Nitrogen substituting for oxygen next to aluminum substituting for zirconium in monoclinic ZrO2 in P21/c, No. 14 (charge state +3, 3-fold coordinated O site, C1 symmetry) was studied in HSE06 at r2SCAN's lattice, where its d_min(N–O) at the defect (72-atom host supercell, 1 k-point) equals 1.290 Å and its average Al–O bond length (3 bonds of the defect Al, 72-site supercell, single k-point) equals 1.846 Å.
Within r2SCAN, N on O's site next to Sc on Hf's site in HfO2 in Pca21 (charge 0, at a 3-fold site of O, C1 symmetry) is found to have a N–O bond length at the defect of 1.528 Å and a net μ_spin of 0 μ_B.